Simulation summary

With r²SCAN, we obtain for CaAu₁₀Al₂ intermetallic (space group #69) a crystal density of 14.05 g/cm^3, a signed distance to the hull of all other phases (positive above) of 10 meV atom⁻¹, a cohesive energy of the solid of 3.68 eV atom⁻¹ and an electronic DOS g(E_F) of 0.27 per eV per atom. Calculations on CaZnO₂ (calcium zinc oxide) (space group #62) with r²SCAN yield a lattice thermal conductivity along the a axis at room temperature from the Boltzmann transport equation with r2SCAN of 2.60 W/(m K), a lattice contribution to the thermal conductivity along b at room temperature (Boltzmann transport, r2SCAN meta-GGA) of 5.31 W/(m K), a κ_ph ∥ c (300 K, BTE, r2SCAN) of 2.86 W/(m K), a phonon mean free path at 50% cumulative lattice thermal conductivity at room temperature (BTE, r2SCAN) of 4.4 nm, an average lattice thermal conductivity κ_L at room temperature without isotope scattering (Boltzmann transport equation, r2SCAN) of 3.64 W/(m K) and a four-phonon scattering rate of heat-carrying phonons normalized to their total rate at room temperature (Boltzmann equation, r2SCAN functional) of 16.1 %. Calculations on Sn2SeS (space group P21/m) (temperature: 300) with Boltzmann equation in r²SCAN+rVV10 yield a κ_l,avg (300 K, phonon BTE, r2SCAN) of 1.73 W/(m K), a κ_lat along the lowest-conductivity axis (T = 300 K, BTE, r²SCAN) of 0.88 W/(m K), a max-to-min anisotropy ratio of the phonon thermal conductivity at room temperature from r²SCAN BTE calculations of 3.40, a r2SCAN Boltzmann-equation mean phonon linewidth relative to frequency at room temperature of 2.10 % and a fractional contribution of intermode tunnelling to κ_ph at room temperature from the phonon Boltzmann equation in r2SCAN of 5.00 %. Calculations on orthorhombic iridium monosilicide with r²SCAN yield a crystal density of 12.95 g/cm^3, a signed distance to the hull of all other phases (positive above) of -28 meV atom⁻¹, a cohesive energy of the solid of 6.63 eV atom⁻¹ and an electronic DOS g(E_F) of 0.35 per eV per atom. Experiment gives it a density of 13.065 g/cm³ (X-ray).